DFT results

Compound & Space group & Case & Theory & Remark & Result \\
\hline
RbNa2H3 & Immm & (010) surface, 9.5 Å film & DFT (PBEsol) & - & surface energy γ 0.22 J/m^2 \\
TiCu3Al2(10-10) slab & P63/mmc & t_film = 10.6 Å & EAM (force field) & - & surface energy γ 1.43 J/m^2 \\
Ca2PtAu & P21/m & (010) surface, 8.8 Å film & r2SCAN+SOC & doubtful: it includes the strain energy of another functional's geometry & surface energy γ 0.93 J/m^2 \\
Zr2TiS4Se2 & Cm & neutral V_S (site 4 of 4), 36-atom supercell & HSE06+D3(BJ) & doubtful & calculated widest DOS gap near the Fermi level EF 0.590 eV \\
MgCd5Te6 & R3 & In_Cd (site 1 of 3), 1 in every 10 substituted & HSE06 hybrid DFT & - & calculated widest DOS gap near the Fermi level EF 1.371 eV; calculated occupied-unoccupied gap 0.000 eV \\
SnSi4C & Cm & - & MS2 & - & density of states within about 0.4 eV of the Fermi energy 0.104 states/eV per atom \\
Zr2TiVN4(11-20) slab & R3m & t_film = 4.6 Å & r2SCAN meta-GGA & - & average nearest-neighbour interatomic distance 2.040 angstrom; separation of the film's two opposite outermost atomic planes 3.157 angstrom; shortest interatomic distance d_min 1.877 angstrom \\
Sc3Ag2Ga4(010) slab & C2/m & t_film = 8.8 Å & HSE06 hybrid DFT & - & calculated VBM–CBM gap 0.00 eV \\